Simulation summary

| Compound | System | Method | Remark | Quadrupole coupling C_Q of ¹⁷O [MHz] |
|---|---|---|---|---|
| amorphous-phase InGaZnO4 | O atom (bonded to 1 In and 2 Ga; 2.84 Å from the defect) at an O vacancy (charge 0; the missing O was bonded to 2 In and 1 Ga; nearest metals In at 1.4 Å, Ga at 1.7 Å, In at 2.2 Å, Ga at 3.7 Å and Ga at 3.7 Å) | LAK on r2SCAN geometries | such values missed their lab check; a learned potential made the glass | 6.58 |